Calculated properties

SrPtTeO6 (P312) ((0001) plane strained biaxially by -1.5%) was studied in DFT-PBEsol, where its static dielectric constant equals 9.1.
Within DFT-PBEsol, YGa3N4 (Pmm2) (same cell size and shape as InGa3N4) is found to have a static dielectric constant of 11.6.
Within DFT-PBEsol, Li4Si2SeS5 (P1) is found to have a static dielectric constant of 7.2.
Al3GaP3As (Pmm2) was studied in DFT-r2SCAN, where its static dielectric constant equals 10.2.
Ag2HfCl6 (R-3) was studied in DFT-PBEsol, where its static dielectric constant equals 10.9.
CsCuSe (Cmcm) (-1.2% uniaxial strain along [100]) was studied in DFT-PBEsol, where its static dielectric constant equals 7.8.
InAl5N6 (P31m) was studied in DFT-PBEsol, where its static dielectric constant equals 9.4.
KCdSbCl6 (P312) ((0001) plane strained biaxially by -2%) was studied in DFT-r2SCAN, where its static dielectric constant equals 11.6.
BeCd2Zn2Te5 (Imm2) was studied in DFT-PBEsol (remark: doubtful), where its static dielectric constant equals 11.3.
Within r²SCAN+D4, Mg2Si2P3Bi (C2) (remark: doubtful) is found to have a static dielectric constant of 12.2.
Zr2Pt2GaSb (I-42d) (+2.4% uniaxial deformation along [110]) was studied in DFT-r2SCAN (remark: doubtful), where its static dielectric constant equals 20.6.
Within r²SCAN+D3(BJ), LaCuS2 (P3m1) is found to have a static dielectric constant of 14.8.
Within r²SCAN+D3(BJ), Ca4AsSbO (I4mm) is found to have a static dielectric constant of 17.9.
Within DFT-r2SCAN, SnPbAuBr7 (P1) (remark: doubtful) is found to have a static dielectric constant of 20.8.
Within DFT-r2SCAN, Ca5SeS3Te (Cm) is found to have a static dielectric constant of 12.5.
Within DFT-PBEsol, Zn2ScNO2 (Cmc2_1) is found to have a static dielectric constant of 11.7.
Within DFT-r2SCAN, Cs2WO2S2 (C2/c) ((001)-plane biaxial strain: -2.25%, cell clamped out of plane) is found to have a static dielectric constant of 5.6.
Within DFT-PBEsol, MgCdSnS3 (Cm) (remark: doubtful) is found to have a static dielectric constant of 46.8.
Within r²SCAN+D3(BJ)-ATM, Cs2LaLuS4 (P-3m1) is found to have a static dielectric constant of 11.9.
Mg4ZnSe5 (I-4m2) was studied in DFT-PBEsol, where its static dielectric constant equals 7.8.
Within DFT-r2SCAN, B2PAs (Pmc2_1) (remark: doubtful) is found to have a static dielectric constant of 9.1.
Within DFT-r2SCAN, BaLa2SnO6 (R3) is found to have a static dielectric constant of 18.3.
NaLiMgCl4 (P2/m) was studied in r²SCAN+D3(BJ), where its static dielectric constant equals 5.9.
Ca4H6BrCl (C2/m) was studied in DFT-r2SCAN, where its static dielectric constant equals 13.4.
Within DFT-r2SCAN, Zn2AlBiO6 (R3) (remark: doubtful) is found to have a static dielectric constant of 17.2.
Within r²SCAN+D4, Cs3TeO4F (P-43m) ((111) plane strained biaxially by +3%) is found to have a static dielectric constant of 7.6.
Within DFT-PBEsol, CaSb2O6 (C2/m) is found to have a static dielectric constant of 10.8.
Mg2SnGeAs2P2 (C2) was studied in DFT-PBEsol (remark: doubtful), where its static dielectric constant equals 13.3.
KLiGeF6 (P312) was studied in DFT-r2SCAN, where its static dielectric constant equals 4.7.
Within DFT-r2SCAN, Li2Ca2Br3Cl3 (P1) is found to have a static dielectric constant of 8.5.
Within DFT-PBEsol, AlNbO4 (F-43m) is found to have a static dielectric constant of 3.8. Experimentally, AlNbO4 (C2/m) has a static permittivity of 12 (ceramic, microwave frequency).
Within DFT-PBEsol, CsLiHgTe2 (I-4m2) (remark: doubtful) is found to have a static dielectric constant of 14.2.